Simulation summary

Task: estimate the DFT-PBEsol result for Cu3Mg2Sb in R-3m.
Answer: density of states N(E) averaged over approximately EF ± 0.2 eV 0.268 states/eV per atom, Hill-averaged shear modulus GH 36.25 GPa, Young's modulus E in the Hill approximation 95.57 GPa, elastic stiffness coefficient c11 144.5 GPa, elastic stiffness coefficient c12 55.23 GPa and elastic stiffness coefficient c13 68.78 GPa

Q: What does rVV10 give for η-Sn4Au in Ccce (uniaxially strained by +1.6% along [100])?
A: The density of states N(E) averaged over approximately EF ± 0.2 eV is 0.469 states/eV per atom.

Q: What does DFT-HSE06 give for titanium(II) oxide in P-62m (+4.5% isotropic strain within the (0001) plane)?
A: The density of states N(E) averaged over approximately EF ± 0.2 eV is 0.087 states/eV per atom, the strain energy is 58.31 meV per atom and the avg. in-plane stress (+ = tension) is 19.30 GPa.

Task: estimate the TM result for Ru2HfZr in Fm-3m (at the lattice parameters of ZrNbRu2).
Answer: density of states N(E) averaged over approximately EF ± 0.2 eV 0.203 states/eV per atom and Fermi-surface average of vF 5.121 10⁵ m/s

Q: What does DFT-PBEsol give for Nb2GaC in R3m?
A: The density of states N(E) averaged over approximately EF ± 0.2 eV is 0.388 states/eV per atom, the Fermi-surface average of vF is 4.788 10⁵ m/s, the direction-averaged ωp is 4.593 eV, the unscreened plasma energy in the basal plane is 5.363 eV, the c-axis Drude plasma frequency is 2.403 eV and the ρ0λ averaged over transport directions is 13.15 10⁻¹⁶ Ω m².

Task: estimate the DFT (LDA) result for SnMgPd in F-43m.
Answer: density of states N(E) averaged over approximately EF ± 0.2 eV 0.418 states/eV per atom and Fermi-surface average of vF 10.08 10⁵ m/s

Task: estimate the LAK result for In2GaBBi2Sb2 in Pmm2.
Answer: density of states N(E) averaged over approximately EF ± 0.2 eV 0.076 states/eV per atom

Q: What does BEEF-vdW give for Zn2Ag3La in P6/mmm?
A: The density of states N(E) averaged over approximately EF ± 0.2 eV is 0.624 states/eV per atom.

Task: estimate the DFT-r2SCAN result for GaInMg2Ba in I4mm.
Answer: density of states N(E) averaged over approximately EF ± 0.2 eV 0.461 states/eV per atom, direction-averaged ωp 4.549 eV, unscreened plasma energy in the basal plane 4.157 eV, c-axis Drude plasma frequency 5.247 eV, ρ0λ averaged over transport directions 17.96 10⁻¹⁶ Ω m² and bulk resistivity × MFP, basal plane 20.35 10⁻¹⁶ Ω m²

Q: What does DFT-PBEsol give for V5Au in Cmmm?
A: The density of states N(E) averaged over approximately EF ± 0.2 eV is 0.947 states/eV per atom, the Hill-averaged shear modulus GH is 76.43 GPa, the Young's modulus E in the Hill approximation is 203.7 GPa, the direction-averaged ωp is 3.883 eV, the ρ0λ averaged over transport directions is 10.67 10⁻¹⁶ Ω m² and the Poisson's ratio from the Hill-averaged bulk and shear moduli is 0.333.

Task: estimate the DFT (LDA) result for ZnAgPdHf in F-43m.
Answer: density of states N(E) averaged over approximately EF ± 0.2 eV 0.627 states/eV per atom and Fermi-surface average of vF 4.719 10⁵ m/s

Task: estimate the DFT-HSE06 result for BaZn2Ni in R-3m.
Answer: density of states N(E) averaged over approximately EF ± 0.2 eV 0.499 states/eV per atom and Fermi-surface average of vF 5.899 10⁵ m/s